First-principles data

## gahnite (zinc aluminate), ion: Li, by: interstitial, directions: 1
HSE06 (on a learned potential's structures, which DFT didn't relax again where its forces were small, with any size correction from that potential's own relaxations, and in HSE06's lattice) results
Em (Li_i, lowest-barrier path, HSE06): 0.71 eV